Simulation summary

[r²SCAN+rVV10] metal-ferroelectric-metal stack of (001)-oriented P4mm KNbO3 and Fe(001) electrodes at zero bias, 17 cation layers, NbO2-terminated, bcc Fe strained to match the film, abrupt interfaces, single domain (remark: not checked against measurements; sensitive to the k-mesh; carriers spilled into the film in r2SCAN+rVV10, so barriers and fields reflect a pinned band edge, not the interface): electric displacement field in the film's middle = 21.7 μC/cm²